| Formula | Space group | Case | lab value | Functional | Remark | Computed bandgap [eV] |
|---|---|---|---|---|---|---|
| Pb2 S1 Se7 Sn6 | Cm | biaxially strained by +2% in the (010) plane | - | hybrid DFT (HSE06) | - | 0.8 |
| MgPb3S3Se | R3m | +4.5% biaxial strain in the (0001) plane | - | DFT-LDA | - | 0.4 |
| Rh1 Ta1 | Pnma | - | Rh1 Ta1 (phase not stated): band gap = 0 eV (a metal, no gap) | DFT (PBEsol) | - | 0.0 |
| VSn | P6/mmm | -2% biaxial strain in the (10-10) plane | - | DFT (PBEsol) | - | 0.0 |
| Mg3 Nb2 S8 | C2/m | - | - | r²SCAN-L | - | 1.9 |
| Fe6 Hf1 Ir1 | P4/mmm | using the VFe6Ir cell parameters | - | PBEsol+DMFT | - | 0.0 |
| CdTa2O6 | C2/m | - | - | hybrid DFT (HSE06) | - | 5.4 |
| Au7 Ir1 | Fm-3m | - | - | vdW-DF2 | - | 0.0 |
| Ga1 Pd1 Zr1 | P63/mmc | - | - | hybrid DFT (HSE06) | - | 0.0 |
| Hf2MnCo3 | R-3m | -0.5% biaxial strain in the (0001) plane | - | DFT (PBEsol) | - | 0.0 |
| C6 Cl3 F3 | C2/c | - | - | HSE06+D3(BJ) | - | 4.8 |
| Ga1 Pu1 | P4/mmm | - | - | WC | not the ground state | 0.0 |